Computed values

Calculations on Ru3Rh [P-6m2] with PBEsol yield a formation energy per atom of 0.00 eV/atom.
Calculations on cubic ruthenium aluminum silicide Ru4Al3Si [Im-3m] with optB88-vdW (remark: doubtful: it includes the strain energy of another functional's geometry) yield a formation energy per atom of -0.60 eV/atom.
Calculations on Sn5Si3 [P-43m] with r²SCAN (remark: doubtful: it includes the strain energy of another functional's geometry) yield a formation energy per atom of 0.15 eV/atom.
With PBE, we obtain for tetragonal B3N2As [I-4m2] a formation energy per atom of -0.17 eV/atom.
With PBE, we obtain for cubic yttrium carbide YC6 [Pm-3m] a formation energy per atom of 2.00 eV/atom.
With r²SCAN, we obtain for trigonal Ir-Rh-Ag compound IrRhAg2 [P3m1] a formation energy per atom of 0.17 eV/atom.
With SevenNet-0 (machine-learned potential), we obtain for hexagonal hafnium niobium nitride HfNbN2 [P-6m2] a formation energy per atom of -1.25 eV/atom.
Calculations on hexagonal strontium aluminum silicide SrAlSi [P-6m2] with PBE+D3(BJ) yield a formation energy per atom of -0.41 eV/atom.
With PET-OMAD-S (machine-learned potential), we obtain for hexagonal Ru-Cu compound RuCu [P-6m2] a formation energy per atom of 0.32 eV/atom.
With PBEsol, we obtain for orthorhombic Ga2AlNP2 [Imm2] a formation energy per atom of -0.45 eV/atom.
Calculations on VRuSi [F-43m] with r²SCAN yield a formation energy per atom of -0.30 eV/atom.
Calculations on MoAg [P4/nmm] with PBE yield a formation energy per atom of 0.42 eV/atom.
Calculations on BAl2P2As [I-4m2] with PBEsol yield a formation energy per atom of -0.22 eV/atom.
With PBEsol, we obtain for tetragonal Nb-Mo-Pt compound NbMo5Pt2 [P-4m2] a formation energy per atom of -0.18 eV/atom.
With PBEsol, we obtain for tetragonal titanium molybdenum carbide TiMoC [I41md] a formation energy per atom of -0.45 eV/atom.
With PET-OMat-S (machine-learned potential), we obtain for trigonal InB2N2P [P3m1] a formation energy per atom of -0.09 eV/atom.
With RPBE, we obtain for smithsonite (ZnCO3) [R-3c] a formation energy per atom of -1.34 eV/atom. Experimentally, ZnCO3 (R-3c) has a formation enthalpy of -812.78 kJ/mol (298.15 K).
Calculations on tetragonal PbTiO3 [P4mm] with LDA (remark: doubtful: it includes the strain energy of another functional's geometry) yield a formation energy per atom of -2.60 eV/atom. When PbTiO3 (P4mm) is measured, the formation enthalpy is -1198.7 kJ/mol (macedonite, 298.15 K).
With MACE-MPA-0 (machine-learned potential), we obtain for tetragonal lithium calcium germanate (Li2CaGeO4) [I-42m] a formation energy per atom of -2.39 eV/atom.
Calculations on rhombohedral vanadium sulfide V3S2 [R32] with LDA yield a formation energy per atom of -0.72 eV/atom.
Calculations on InAuPtSn [P3m1] with r²SCAN yield a formation energy per atom of -0.42 eV/atom.
Calculations on tetragonal InBN2 [P-4m2] with PBEsol yield a formation energy per atom of -0.12 eV/atom.
With r²SCAN+D3(BJ), we obtain for rhombohedral Ba3Al3SiGe2H3 [R3] (remark: doubtful: it includes the strain energy of another functional's geometry) a formation energy per atom of -0.60 eV/atom.
With PBEsol, we obtain for rocksalt titanium carbide [Fm-3m] a formation energy per atom of -0.92 eV/atom. In experiments on TiC (Fm-3m), the formation enthalpy is -0.9525 eV/atom (NaCl type).